First-principles data

Cu3ZnO4 (Pmmm) | DFT (LDA) | formation energy: -0.85 eV/atom
PtS4Sn (C2/m), free-standing 2D crystal, 2 layers | MS2 | electron affinity: 4.92 eV
InAl2P3 (I-4m2) | GFN1-xTB (tight binding) | volume: 23.1 Å³/atom
CsS2Sb (P21/c), Cl on the S site (6-fold site), 12.5% Cl | DFT-PBE | lattice constant a: 8.181 Å | lattice constant b: 9.861 Å | lattice constant c: 7.400 Å | mean distance from the doped site to its 2 nearest neighbours: 3.195 Å | change in volume per atom: 3.319 %